First-principles data

Formula & Space group & Case & Theory & Remark & Result \\
\hline
reaction MoH2(EtCp)2(g) + 2 (CH3)2NNH2(g) → Mo(s) + 2 CH3NCH2(g) + 6 C2H4(g) + 2 HCN(g) & - & - & CCSD(T) with measured sublimation enthalpies & - & reaction enthalpy at 298 K 4.25 eV \\
unsupported 12-cation-layer (011) slab cleaved from ferroelectric o-HfO$_2$ (Pca21) & - & P ∥ c, F⁻(ads) on the P+ face and substitutional F_O on the P− face, 1 of each per 37 Å² cell & one-shot HSE06 on r²SCAN+rVV10 orbitals and geometries & not checked against measurements; the k-mesh can miss a band edge & ionization potential of the positively poled surface 8.96 eV; ionisation potential at the negatively polarised face 6.70 eV; electron affinity of the positive polar surface 3.70 eV; electron affinity of the negative polar surface 1.43 eV; theoretical energy gap (counting any surface states) 5.27 eV \\
unsupported 8-cation-layer (110) slab cleaved from ferroelectric o-Hf$_{0.5}$Zr$_{0.5}$O$_2$ (Pca21) & - & c as the polar axis, Hf layers alternating with Zr layers, each surface carrying 2 adsorbed H$_2$O per 37 Å² & r²SCAN on r²SCAN+rVV10 geometries & the same calculation in r2SCAN+rVV10 missed its lab check & γ$_{surf}$ (mean of both faces, relative to the crystal and free H2O at 0 K) 0.08 J/m²; integral adsorption energy per H$_2$O, starting from the uncovered film (negative for exothermic uptake) -1.885 eV \\
low-density amorphous InGaZnO$_4$ (5.53 g/cm³) & - & O atom (bonded to 2 Ga and 1 Zn; 3.03 Å from the defect) at an O vacancy holding one H (charge -1; as H on metal; the missing O was bonded to 1 In, 1 Ga and 2 Zn; nearest metals Zn at 1.9 Å, Ga at 1.9 Å, In at 2.3 Å, Zn at 2.4 Å and Ga at 3.5 Å) & DFT-r2SCAN & not checked against measurements; a learned potential made the glass; it may ionize in a larger cell; metals trap two of the electrons, and in HSE06 such forms are almost never as stable as charge +1; without the cell's charged background, about 0.2 eV higher per unit of positive charge; with the core hole its sign may differ & initial-state O 1s core-level binding energy shift relative to the O average in the defect-free film -0.55 eV; O 1s BE shift (initial state only, same atom, defective minus pristine) -0.37 eV \\
hcp Ru & P6$_3$/mmc, #194 & interstitial F diffusion, path: the lowest for long-range travel along one line & DFT-PBEsol & - & migration energy ΔE$_m$ 0.49 eV \\
tetragonal Al$_3$Ti & I4/mmm, #139 & $\mathrm{Zr_{Ti}}$ & DFT-r2SCAN & - & QTAIM atomic charge q(Zr) 0.76 e; Zr magnetic moment 0.0 Bohr magnetons; V$_{rel}$ 7.5 Å³; minimum Zr-Al distance 2.76 angstrom \\
gas-phase electron-impact dissociative ionization RhH(CO) + e⁻ → H⁺ + Rh(CO) + 2e⁻ & - & - & ωB97M-V//ωB97X-D3(BJ) & not checked against measurements; unsure, as CCSD(T) disagrees & reaction threshold energy from thermochemistry at 0 K 16.09 eV \\
outward diffusion of N at the Si-terminated TaSi2(10-12) surface & - & 1.0 N atoms/nm², from its most stable site 2.15 to 4.3 Å deep to that up to 2.15 Å deep & rev-vdW-DF2 & not checked against measurements; rough, as the saddle is mainly a motion of other atoms; the saddle leads to a state with a displaced host atom & zero-point vibrational energy (ZPVE) correction to the barrier height -0.03 eV; rate prefactor ν at 300 °C 7.8e+12 s⁻¹ \\
amorphous In-Ga-Zn oxide (In:Ga:Zn = 1:1:4) & - & Zn atom (bonded to 4 O; 3.58 Å from the defect) at an O vacancy (charge 0; the missing O was bonded to 1 In and 3 Zn; nearest metals Zn at 1.5 Å, Zn at 1.7 Å, In at 1.9 Å, Zn at 2.5 Å and Zn at 3.6 Å) & HSE06 on r²SCAN geometries & such values missed their lab check; a learned potential made the glass & zinc-67 quadrupolar coupling C_Q -20.2 MHz \\
the aqueous equilibrium [Al(H2O)6]³⁺ + C7H5O2⁻ ⇌ [Al(C7H5O2)(H2O)5]²⁺ + H2O & - & ligand, in any protonation state: benzoate & PBE0-D3(BJ)/SMD//B3LYP-D4 with 12 explicit outer waters & the same calculation in ωB97M-V/SMD missed its lab check; the method's mean absolute error on like measurements is 2.2 log units & log stability constant (log₁₀ K) at 25 °C 3.9 \\
a-In–Ga–Zn–O with cation ratio In:Ga:Zn = 3:1:1 & - & O atom (bonded to 4 In; 3.17 Å from the defect) at an O vacancy (charge 0; the missing O was bonded to 2 In, 1 Ga and 1 Zn; nearest metals In at 1.4 Å, Ga at 1.7 Å, Zn at 2.5 Å, In at 2.5 Å and In at 3.7 Å) & HSE06 on r²SCAN geometries & such values missed their lab check; a learned potential made the glass & NQCC C_Q for ¹⁷O 5.58 MHz \\
a-In–Ga–Zn–O with cation ratio In:Ga:Zn = 1:4:1 & - & In atom (with a share of the trapped electrons; neighbours O at 2.13, 2.17, 2.20 and 2.63 Å; nearest metal In at 2.92 Å; 4.36 Å from the defect) at interstitial H (charge -1; as a hydroxyl; nearest metals Ga at 2.4 Å, Zn at 2.6 Å, In at 2.8 Å, In at 2.9 Å and Ga at 3.2 Å) & r²SCAN ΔSCF & not checked against measurements; a learned potential made the glass; metals trap two of the electrons, and in HSE06 such forms are almost never as stable as charge +1; without the cell's charged background, about 0.2 eV higher per unit of positive charge & In 3d chemical shift in binding energy, referenced to the average of all In sites in the defect-free film -0.69 eV \\
the gas-phase dissociative electron attachment e⁻ + Hguan → CH3CHNHC(N(CH3)2)NCH(CH3)2 + CH3⁻ & - & parent molecule: N,N'-diisopropyl-N'',N''-dimethylguanidine & PBE0-D3(BJ)//ωB97X-D3(BJ) & not checked against measurements & reaction threshold energy from thermochemistry at 0 K 3.41 eV \\
otherwise H-terminated Si(110) & - & reaction Si2H5* + H* → SiH2* + SiH4(g) (elimination from an adsorbed fragment; the group's SiH3 leaves with the other site's H, and its Si atom bonds to that site) at two bonded surface atoms (Ge-Si2H5 and Ge-H), 1.25 nm² surface cell & HSE06-D3(BJ)//r²SCAN+rVV10 & its k-points omit Γ, so the gap may be too wide & post-reaction slab LUMO (vs. vacuum, any volatile product removed) -2.99 eV \\
electron-induced heterolysis C$_2$F$_5$I → CF$_2$I⁺ + CF$_3$⁻ in the gas phase & - & parent molecule: pentafluoroiodoethane & B2GP-PLYP-D3(BJ)//ωB97X-D3(BJ) & not checked against measurements & reaction threshold energy from thermochemistry at 0 K 10.16 eV \\
cubic Cu & Fm$\bar{3}$m, #225 & $\mathrm{Mg_{Cu}}$, supercell with 108 lattice sites & DFT-r2SCAN & the lone B has another site of nearly the same energy & QTAIM atomic charge q(Mg) 1.53 e; minimum Mg-Cu distance 2.58 angstrom; offset Δr(Mg) from the lattice site 0.00 angstrom; number of nearest neighbors of the Mg atom 12; V$_{rel}$ 4.9 Å³; isotropic part of the elastic dipole tensor 5.0 eV \\